First-principles data

Sr2PbTiO6 (Fm-3m) by DFT (PBEsol) → enthalpy of formation -2.47 eV atom⁻¹
hexagonal GaInO6Y2 (P-6m2) by DFT (PBE) → enthalpy of formation -2.65 eV atom⁻¹
orthorhombic Hf3O8Sn (C222) by LAK → enthalpy of formation -3.45 eV atom⁻¹
monoclinic AsNb4P5Ta2 (Cm) by DFT-LDA (remark: doubtful: it includes the strain energy of another functional's geometry) → enthalpy of formation -1.00 eV atom⁻¹
rhombohedral CdNiO2 (R-3m) by DFT (PBEsol) → enthalpy of formation -0.79 eV atom⁻¹
monoclinic O3Sn2Sr (P2_1/m) by PBE+D3(BJ) (remark: doubtful: it includes the strain energy of another functional's geometry) → enthalpy of formation -1.78 eV atom⁻¹
hexagonal ordered Sn0.5Ge0.5 (P6_3mc) by DFT-LDA → enthalpy of formation 0.04 eV atom⁻¹
orthorhombic Na2O4SiZn (C222_1) by PBE+D3 → enthalpy of formation -2.22 eV atom⁻¹
Pb3Si (P3m1) by PET-OMat-S (machine-learned potential) (remark: doubtful: it relaxed to a cell whose proportions differ from the given one's by over 8%) → enthalpy of formation 0.40 eV atom⁻¹
full-Heusler NbFe2Al (Fm-3m) by MACE-MPA-0 (machine-learned potential) → enthalpy of formation -0.37 eV atom⁻¹
tetragonal CGeSi2 (P-4m2) by DFT (PBE) (remark: doubtful: it includes the strain energy of another functional's geometry) → enthalpy of formation 0.33 eV atom⁻¹
trigonal C2NTa3V3 (P3) by DFT (PBEsol) → enthalpy of formation -0.72 eV atom⁻¹
trigonal ordered In0.5Ga0.5P (P3m1) by PBEsol+D3 → enthalpy of formation -0.26 eV atom⁻¹
B2NP (Ima2) by DFT (PBEsol) (remark: doubtful: it includes the strain energy of another functional's geometry) → enthalpy of formation -0.37 eV atom⁻¹
cubic C2CrTi (Fd-3m) by SevenNet-0 (machine-learned potential) → enthalpy of formation -0.44 eV atom⁻¹
orthorhombic ordered GaP0.4As0.6 (Imm2) by rSCAN (remark: doubtful: it includes the strain energy of another functional's geometry) → enthalpy of formation -0.48 eV atom⁻¹
monoclinic Au3Ni3Sn2 (Pm) by r2SCAN meta-GGA → enthalpy of formation 0.00 eV atom⁻¹
Ag2CdSiSe4 (I-4) by MACE-MPA-0 (machine-learned potential) → enthalpy of formation -0.38 eV atom⁻¹
monoclinic LaO8ScTa2 (Cm) by DFT (PBE) (remark: doubtful: it includes the strain energy of another functional's geometry) → enthalpy of formation -3.21 eV atom⁻¹
monoclinic O5Sr2Te (C2/c) by DFT (PBE) (remark: doubtful: it includes the strain energy of another functional's geometry) → enthalpy of formation -1.94 eV atom⁻¹
rhombohedral BaF4Hg (R-3m) by PET-MAD-S 1.6 (machine-learned potential) → enthalpy of formation -2.88 eV atom⁻¹
monoclinic Hf2O8SiZr (Cm) by DFT (PBE) → enthalpy of formation -3.15 eV atom⁻¹
monoclinic ordered NiSn0.75Si0.25 (Pm) by r2SCAN meta-GGA → enthalpy of formation -0.19 eV atom⁻¹
hexagonal Cr3Li2MnO8 (P6_3mc) by r2SCAN meta-GGA (remark: doubtful: it includes the strain energy of another functional's geometry) → enthalpy of formation -2.27 eV atom⁻¹